First-principles data

At the r²SCAN ΔSCF on r²SCAN+rVV10 geometries level, a surface Mg atom (bonded to 3 F and 3 O; 1.0 Å below the surface's top heavy atom; one of 12 alike) of fluorinated MgO(111), with 13.1 bridging F per nm² (remark: its lab check passed, but had no case like this) shows a core-level Mg 2p3/2 binding-energy shift (relative to the substrate's own line) of 0.75 eV, an initial-state part of the Mg 2p3/2 shift (relative to the substrate's own line) of 0.31 eV and a final-state (screening) part of the Mg 2p3/2 shift (relative to the substrate's own line) of 0.44 eV.